Computed values

Q: What does vdW-DF-C09 give for niobium tungsten sulfide (NbWS4) (P-6m2, no. 187) (+1.6% (0001) biaxial strain)?
A: The density of states N(E) averaged over approximately EF ± 0.2 eV is 0.450 states/eV per atom, the E(ε) − E(0) is 8.140 meV atom⁻¹ and the mean biaxial stress (tension positive) is 4.241 GPa.

Q: What does r2SCAN give for SnSiGe2 (P3m1, no. 156) (remark: doubtful: it includes the strain energy of another functional's geometry)?
A: The formation energy is 0.10 eV/atom.

Experiment gives unstrained GaSe (hexagonal, P63/mmc) a hole mass of 0.8 m_e (in the basal plane).
Task: estimate the PBE+D3(BJ) result for 2H beta-GaSe (+1.2% (0001) biaxial strain).
Answer: hole effective mass (harmonic mean over directions) 0.171 m₀, E(ε) − E(0) 2.123 meV atom⁻¹ and mean biaxial stress (tension positive) 1.272 GPa

Q: What does PBEsol give for MnAu3 (Cmmm) (remark: not the ground state)?
A: The density of states N(E) averaged over approximately EF ± 0.2 eV is 0.444 states/eV per atom, the Fermi velocity averaged over the Fermi surface is 5.774 10⁵ m/s, the degree of spin polarisation around EF is -30.18 % and the maximum atom-resolved spin moment is 3.924 μB.

Task: estimate the PBE result for Cd3PbS2Se2 (Pm, no. 6).
Answer: average electron effective mass 0.18 m₀

Q: What does PBE give for tin bismuth tantalum oxide (Sn2BiTaO6) (Pmm2, no. 25) (remark: doubtful)?
A: The hole effective mass (harmonic mean over directions) is 2.009 m₀.

Q: What does LAK give for intermetallic AgBi2 (P6/mmm, no. 191)?
A: The density of states N(E) averaged over approximately EF ± 0.2 eV is 0.428 states/eV per atom and the Fermi velocity averaged over the Fermi surface is 9.331 10⁵ m/s.

Task: estimate the MACE-MPA-0 (machine-learned potential) result for tantalum tungsten silicide (Ta3WSi8) (Immm, no. 71).
Answer: bulk modulus K 215 GPa

Q: What does r2SCAN+D3(BJ) give for In4S3Se3 (P2/m, no. 10) (+1.5% (001) biaxial strain)?
A: The V/N is 24.7 A^3/atom.

Task: estimate the SevenNet-l3i5 (machine-learned potential) result for calcium copper oxide (CaCu2O2) (I41/amd, no. 141).
Answer: formation energy -1.40 eV/atom

Q: What does LDA give for barium lead zirconium oxide (BaPbZr2O6) (P4/mmm, no. 123)?
A: The V/N is 14.1 A^3/atom.

Task: estimate the PBE result for TiSiN2O (Cm, no. 8).
Answer: V/N 13.4 A^3/atom

Task: estimate the PBE result for GeSi2O6 (C2, no. 5) (-1.5% strain applied along the [001] axis) (remark: doubtful).
Answer: hole effective mass (harmonic mean over directions) 3.323 m₀

Q: What does PET-OMat-S (machine-learned potential) give for intermetallic WNbIr2Co4 (Amm2, no. 38)?
A: The lowest ω_opt(Γ) (< 0 if imaginary) is 98.42 cm⁻¹.

Task: estimate the r2SCAN result for Sr2RuGeO6 (I4/m) (on the lattice of Sr2RuSnO6).
Answer: maximum atom-resolved spin moment 1.146 μB

Q: What does PBE give for intermetallic Zr3Cu (Pm-3m, no. 221)?
A: The density of states N(E) averaged over approximately EF ± 0.2 eV is 1.267 states/eV per atom and the Fermi velocity averaged over the Fermi surface is 2.833 10⁵ m/s.